Q: What does r2SCAN give for ThAu [#63]?
A: The volume per atom is 26.4 Å³ per atom.

Task: estimate the r2SCAN result for LaRhGeN [#129].
Answer: Vzz(La) -15.0 ×10²¹ V/m², electric field gradient asymmetry η at the lanthanum nucleus 0.00, magnitude of the La quadrupole coupling constant 74.8 MHz, highest La NQR frequency 16.0 MHz, Vzz(Rh) 3.35 ×10²¹ V/m² and electric field gradient asymmetry η at the rhodium nucleus 0.00

Q: What does r2SCAN + SOC give for MnSn3Br8 [R-3m]?
A: The MAE density is 0.0017 MJ/m³ and the magnetic anisotropy ΔE is 0.0041 meV per magnetic atom.

Task: estimate the r2SCAN result for the 193Ir Mössbauer spectrum of Mg3TiIr4 [P4/mmm].
Answer: isomer shift (IS) at the Ir site relative to Ir metal 0.22 mm/s